When YFrS<sub>2</sub> [No. 194] is calculated with PBEsol, the incompressibility is 46 GPa.